First-principles data

formula & space group & case & method & density of states within about 0.4 eV of the Fermi energy [states/eV per atom] \\
\hline
IrPtGe$_2$ & No. 11 & neutral Pt-site vacancy, 32 atoms/cell & r2SCAN+SOC & 0.224 \\